Computed values

| compound | symmetry | theory | result |
|---|---|---|---|
| C₂₈H₄₆Mn | P-1 | r2SCAN+rVV10 shifted to the HSE06 gap | refractive index at 589 nm (at 31° from a) 1.63; refractive index at 589 nm (at 43° from c) 1.64; refractive index at 589 nm (at 48° from c) 1.66 |
| RuCaLiF₆ | P-31c | r2SCAN shifted to the HSE06 gap | refractive index at 589 nm (across c) 1.56; refractive index at 589 nm (along c) 1.53 |
| Zr₃BrCl₇ | P3m1 | r2SCAN+rVV10 shifted to the HSE06 gap | refractive index at 589 nm (across c) 2.59; refractive index at 589 nm (along c) 2.27 |
| lanthanum oxyfluoride | Pnma | r2SCAN shifted to the HSE06 gap | refractive index at 589 nm (along a) 1.83; refractive index at 589 nm (along b) 1.85; refractive index at 589 nm (along c) 1.82 |
| CsBeScTe3 | Cmcm | r2SCAN+rVV10 shifted to the HSE06 gap | refractive index at 589 nm (along a) 3.11; refractive index at 589 nm (along b) 2.67; refractive index at 589 nm (along c) 3.16 |
| CuTmEuS₃ | Cmcm | r2SCAN shifted to the HSE06 gap | refractive index at 589 nm (along a) 2.46; refractive index at 589 nm (along b) 2.49; refractive index at 589 nm (along c) 2.52 |
| C₆H₄N₈O₃ | C2/c | r2SCAN+rVV10 shifted to the HSE06 gap | refractive index at 589 nm (at 52° from c) 1.51; refractive index at 589 nm (at 36° from a) 1.94; refractive index at 589 nm (along b) 2.11 |
| ZnCdSi₂P₄ | I-4 | r2SCAN shifted to the HSE06 gap | refractive index at 589 nm (across c) 3.35; refractive index at 589 nm (along c) 3.36 |
| NH₄PbI₃ | Pnma | r2SCAN shifted to the HSE06 gap with spin–orbit coupling | refractive index at 589 nm (along a) 2.51; refractive index at 589 nm (along b) 2.62; refractive index at 589 nm (along c) 2.51 |
| Sr₂CN₂I₂ | C2/m | r2SCAN+rVV10 shifted to the HSE06 gap | refractive index at 589 nm (along b) 1.85; refractive index at 589 nm (at 20° from c) 1.85; refractive index at 589 nm (at 14° from a) 2.08 |
| InSrAs | P3m1 | r2SCAN+rVV10 shifted to the HSE06 gap | refractive index at 589 nm (across c) 4.65; refractive index at 589 nm (along c) 4.21 |
| OsFrF₆ | R-3m | r2SCAN shifted to the HSE06 gap | refractive index at 589 nm (across c) 1.58; refractive index at 589 nm (along c) 1.59 |
| CrRbBr₃ | P-1 | r2SCAN+U+rVV10 shifted to the HSE06 gap | refractive index at 589 nm (at 52° from a) 1.82; refractive index at 589 nm (at 26° from c) 1.84; refractive index at 589 nm (at 38° from a) 1.88 |
| InLaBa₂Te₅ | Cmc2₁ | r2SCAN+rVV10 shifted to the HSE06 gap | refractive index at 589 nm (along a) 3.20; refractive index at 589 nm (along b) 2.94; refractive index at 589 nm (along c) 3.21 |
| TiAg₂SiO₅ | P4/nmm | r2SCAN shifted to the HSE06 gap | refractive index at 589 nm (across c) 1.99; refractive index at 589 nm (along c) 2.13 |
| vanadium(II) bromide | R-3m | r2SCAN+U+rVV10 shifted to the HSE06 gap | refractive index at 589 nm (across c) 2.03; refractive index at 589 nm (along c) 1.96 |
| Rb3LiPa2Te6 | C2/m | r2SCAN+rVV10 shifted to the HSE06 gap | refractive index at 589 nm (perpendicular to the ab plane) 2.29; refractive index at 589 nm (along b) 2.46; refractive index at 589 nm (along a) 2.46 |
| AgLiO₂ | P4₂/mmc | r2SCAN shifted to the HSE06 gap | refractive index at 589 nm (across c) 2.58; refractive index at 589 nm (along c) 2.70 |
| MnP2S8 | P-1 | r2SCAN+rVV10 shifted to the HSE06 gap | refractive index at 589 nm (at 32° from c) 2.65; refractive index at 589 nm (at 21° from b) 2.81; refractive index at 589 nm (at 29° from a) 3.63 |
| Li3SrVN3 | R-3 | r2SCAN shifted to the HSE06 gap | refractive index at 589 nm (across c) 2.46; refractive index at 589 nm (along c) 2.39 |
| Ca₃SiN₃H | C2/c | r2SCAN shifted to the HSE06 gap | refractive index at 589 nm (at 22° from a) 2.17; refractive index at 589 nm (at 20° from c) 2.21; refractive index at 589 nm (along b) 2.23 |
| GaMnSe₃ | C2/m | r2SCAN+rVV10 shifted to the HSE06 gap | refractive index at 589 nm (along b) 2.62; refractive index at 589 nm (at 8° from c) 3.05; refractive index at 589 nm (nearly perpendicular to the bc plane) 2.90 |
| Na3LaU2Te6 | C2/m | r2SCAN+rVV10 shifted to the HSE06 gap | refractive index at 589 nm (at 37° from a) 2.51; refractive index at 589 nm (at 39° from b) 2.57; refractive index at 589 nm (at 35° from c) 2.59 |
| SrSmAlO4 | I4mm | r2SCAN shifted to the HSE06 gap | refractive index at 589 nm (across c) 1.94; refractive index at 589 nm (along c) 1.97 |
| CuRbF₄ | P2₁/c | r2SCAN shifted to the HSE06 gap | refractive index at 589 nm (along a) 1.78; refractive index at 589 nm (perpendicular to the ab plane) 2.03; refractive index at 589 nm (along b) 2.13 |
| MnBiLiF₆ | P-31c | r2SCAN+U shifted to the HSE06 gap | refractive index at 589 nm (across c) 1.65; refractive index at 589 nm (along c) 1.66 |
| Ni₂ZnSrF₈ | Cmmm | r2SCAN+U shifted to the HSE06 gap | refractive index at 589 nm (along a) 1.51; refractive index at 589 nm (along b) 1.50; refractive index at 589 nm (along c) 1.54 |
| beta-krypton difluoride | - | r2SCAN+rVV10 shifted to the HSE06 gap | refractive index at 589 nm (across c) 1.91; refractive index at 589 nm (along c) 1.38 |
| C₁₇H₉Cl₂NO₃Zn | P-1 | r2SCAN+rVV10 shifted to the HSE06 gap | refractive index at 589 nm (at 37° from a) 1.67; refractive index at 589 nm (at 46° from c) 2.42; refractive index at 589 nm (at 31° from b) 2.92 |
| ZnTl₂GeS₄ | I-42m | r2SCAN+rVV10 shifted to the HSE06 gap | refractive index at 589 nm (across c) 2.92; refractive index at 589 nm (along c) 3.20 |
| InCdYS₄ | Imma | r2SCAN shifted to the HSE06 gap | refractive index at 589 nm (along a) 2.61; refractive index at 589 nm (along b) 2.66; refractive index at 589 nm (along c) 2.61 |
| manganese(IV) sulfate | R3 | r2SCAN+U shifted to the HSE06 gap | refractive index at 589 nm (across c) 2.60; refractive index at 589 nm (along c) 2.64 |